First-principles data

According to LAK on r2SCAN geometries, an O atom (bonded to 3 In and 1 Ga at 1.88 to 2.54 Å) in amorphous InGaZnO₄ (defect-free, quenched sample 2) (remark: such values missed their lab check; a learned potential made the glass) has a C_Q(¹⁷O) of 3.43 MHz.